- SnPtS4, sheet: WC CBM depth below vacuum 4.75 eV
- ZnS (P6$_3$mc): GLLB-SC conduction-band effective mass 0.21 m_0; vs experiment: ZnS (phase not stated): electron mass 0.28 m_e (300 K)
- Ge$_5$Si (Imm2), -0.5% biaxial strain in the (001) plane: Tersoff (force field) atomic volume 22.0 Å3/atom
- Hg$_2$PI (P3m1): PBE+D3(BJ) (remark: without LO-TO splitting) maximum zone-center phonon frequency (no LO-TO splitting) 290 cm-1